thermal ALD growth of Ti5Si3 on Si,Ti-terminated Ti5Si3 (0001) with Ti(N(CH3)2)4 as the first reactant and SiH3N(CH3)2 as the second, doses: 10 Pa for 2 s then 100 Pa for 10 s, with 5 s purges; a mean-field microkinetic model on optB88-vdW//rev-vdW-DF2 (worse than guessing on published processes) (remark: this model missed its lab check; the model has no sink for the precursor's carbon, so any that stays limits growth; no growth of Ti5Si3; that may be false, as this functional puts deposition too far uphill; not yet steady); net Si loading per cycle at T = 200 °C: 0.026 atoms/nm²; net Ti loading per cycle at T = 200 °C: 0.00 atoms/nm²
thermal ALD of TiSi2 on Si-terminated C49-TiSi2(021) (axes a < c < b) from TiF4, then SiH3Cl, doses: 10 Pa for 2 s then 100 Pa for 10 s, with 5 s purges; a mean-field microkinetic model on rev-vdW-DF2 (worse than guessing on published processes) (remark: this model missed its lab check; some by-products' volatility is assumed; saturation is unsure, as dense layers rebuild the surface; no growth of TiSi2; that may be false, as this functional puts deposition too far uphill; not yet steady); net Si loading per cycle at T = 100 °C: 0.042 atoms/nm²; net Ti loading per cycle at T = 100 °C: 0.021 atoms/nm²
thermal ALD of TiSi on Si-terminated TiSi(210) (axes b < c < a) from Ti(C6H6)2, then SiH4, then H2, doses: 10 Pa for 2 s then 100 Pa for 10 s then 100 Pa for 10 s, with 5 s purges; a mean-field microkinetic model on r²SCAN+rVV10//rev-vdW-DF2 (worse than guessing on published processes) (remark: this model missed its lab check; the model has no sink for the precursor's carbon, so any that stays limits growth; self-limited growth, off the film's composition, with solid SiC favoured); net Si loading per cycle at T = 400 °C: 1.1 atoms/nm²; net Ti loading per cycle at T = 400 °C: 0.53 atoms/nm²
thermally activated (plasma-free) ALD of MoSi2 on tetragonal MoSi2(112) with Si termination, exposures in the order MoF6, Si2Cl6, H2, doses: 10 Pa for 2 s then 100 Pa for 10 s then 100 Pa for 10 s, with 5 s purges; a mean-field microkinetic model on RPBE//rev-vdW-DF2 (worse than guessing on published processes) (remark: this model missed its lab check; saturation is unsure, as dense layers rebuild the surface; no growth of MoSi2; that may be false, as this functional puts deposition too far uphill; not yet steady); net Si loading per cycle at T = 300 °C: -0.017 atoms/nm²